Simulation summary

HSE06 ΔSCF on r2SCAN+rVV10 geometries gives an Al atom (in C4H10AlO; bonded to O and C, and to 2 O of the surface) of the adsorbed product of the step O-H* + AlMe2(OiPr) → O-AlMe(OiPr)* + CH4 on hydroxylated α-Al2O3(0001) surface with 15.3 bridging OH groups per nm² (adsorbate coverage of 0.73 per nm²) (remark: not checked against measurements; the product may have lower forms) a ΔBE(Al 2p3/2) vs. Al bonded to O and 2 C in AlMe2(OiPr) gas of -2.09 eV.